At the LC-ωPBE-D3(BJ)/SMD//B3LYP-D4 level, Ti–N bond cleavage in Ti(OH)3-NHTi(OH)3 (a cluster model of an oxidized titanium nitride surface) by H2SO4 in aqueous solution (3 extra explicit H2O, [preassociated etchant] = 1 M, via initial coordination of the entering group to the metal) (remark: this method missed its lab check; the change with temperature is unreliable; rough, as its top isn't a saddle; the metal has fewer neighbors than in many solids, so may react far more easily than its film; the metal may hold too few waters; ωB97M-V's barriers on metals are below measured ones; forms with a further bridge, which can be much lower, were left out) shows a log10 of the reaction rate per bond in 1/s from the Eyring equation at 80 °C with the preassociated etchant complex at 1 M of 6.6 and a log10 of the reaction rate per bond in 1/s from the Eyring equation at 160 °C with the preassociated etchant complex at 1 M of 8.0.
At the scalar-relativistic r2SCAN level, an isolated neutral La–Tl atom pair (lowest electronic state found, relative to the separated-atom limit) (remark: not checked against measurements) shows an energy relative to the separated atoms at R = 0.9 Å of 586.6 eV, an energy relative to the separated atoms at R = 1 Å of 370.3 eV and an energy relative to the separated atoms at R = 1.1 Å of 237.4 eV.